Simulation summary

ωB97X-D3(BJ) predicts that gaseous AlCl(AsH3)⁻ (doublet, anion of: (arsine)chloroaluminium) has a zero-point energy of 0.629 eV and a highest harmonic wavenumber of 2247 cm-1.

ωB97X-D3(BJ) predicts that gaseous In(NCO) (name: (isocyanato)indium) has a zero-point energy of 0.339 eV.

ωB97X-D3(BJ) gives gaseous Hf(iPr)(OMe)3⁺ (doublet, cation of: isopropyltrimethoxohafnium) a zero-point energy of 5.891 eV.

ωB97X-D3(BJ) predicts that gaseous H2Se⁺ (doublet, cation of: hydrogen selenide) has a zero-point energy of 0.367 eV.

ωB97X-D3(BJ) predicts that gaseous ZnMe(NC4H8)⁺ (doublet, cation of: methyl(pyrrolidino)zinc) has a zero-point energy of 4.200 eV.

ωB97X-D3(BJ) gives gaseous CoF3⁻ (quartet, anion of: cobalt trifluoride) a zero-point energy of 0.121 eV.

ωB97X-D3(BJ) gives gaseous SnEtCl2 (name: dichloro(ethyl)tin) a zero-point energy of 1.837 eV.

ωB97X-D3(BJ) gives gaseous Pd(CO)2 (name: dicarbonylpalladium) a zero-point energy of 0.393 eV, a lowest harmonic wavenumber of 22 cm-1 and a highest harmonic wavenumber of 2240 cm-1.